First-principles data

## δ-ZnCl2(100) surface, reaction Zn(HCOO)2* → Zn vacancy + Zn(HCOO)2(g) at a top Zn atom (originally bonded to 4 Cl), 1.82 nm² surface cell
rev-vdW-DF2//r2SCAN+rVV10 results
remark: not checked against measurements
energy change on desorption of the etch product: 2.58 eV

## fivefold-coordinated site on the α-AlF3 (01-12) surface, reaction Al(NMe2)2* + F* → Al vacancy + AlF(NMe2)2(g) at a top Al atom (originally bonded to 5 F), 1.92 nm² surface cell
r2SCAN+rVV10 results
remark: not checked against measurements; a state may be metastable
energy change on desorption of the etch product: 4.70 eV

## ScF3(100) at its fivefold site, reaction Sc(NH3)2* + 3 F* → Sc vacancy + ScF3(NH3)2(g) at a top Sc atom (originally bonded to 5 F), 1.62 nm² cell
rev-vdW-DF2//r2SCAN+rVV10 results
remark: not checked against measurements; a state may be metastable; the vacancy's form may be peculiar to r2SCAN+rVV10
energy change on desorption of the etch product: 4.75 eV

## adatom on Ir(111), reaction Ir(HCOO)3* → Ir(HCOO)3(g) at the added Ir atom (originally bonded to 3 Ir), 1.59 nm² surface cell
rev-vdW-DF2//r2SCAN+rVV10 results
remark: not checked against measurements; a state may be metastable
energy change on desorption of the etch product: 4.14 eV

## fivefold-coordinated site on GaF3(01-12), reaction Ga(NH3)* + 3 F* → Ga vacancy + GaF3(NH3)(g) at a top Ga atom (originally bonded to 5 F), 2.01 nm² surface cell
RPBE//r2SCAN+rVV10 results
remark: not checked against measurements
energy change on desorption of the etch product: 2.64 eV

## fluorinated bixbyite In2O3(111), with 3.4 F per nm², reaction In(HCOO)3* → In vacancy + In(HCOO)3(g) at a top In atom (originally bonded to 3 O and 3 F), 1.78 nm² cell
RPBE//r2SCAN+rVV10 results
remark: not checked against measurements; a state may be metastable
energy change on desorption of the etch product: 1.38 eV

## LaCl3 (10-10), reaction La(THF)* + 3 Cl* → La vacancy + LaCl3(THF)(g) at a top La atom (originally bonded to 8 Cl), 1.96 nm² surface cell
HSE06-D3(BJ)//r2SCAN+rVV10 results
remark: not checked against measurements
energy change on desorption of the etch product: 5.02 eV

## F-terminated α-Al2O3(0001) (15.3 F/nm²), reaction Al(en)* + 3 F* → Al vacancy + AlF3(en)(g) (en = ethylenediamine) at a top Al atom (originally bonded to 3 O and 3 F), 1.37 nm² surface cell
RPBE//r2SCAN+rVV10 results
remark: not checked against measurements
energy change on desorption of the etch product: 0.90 eV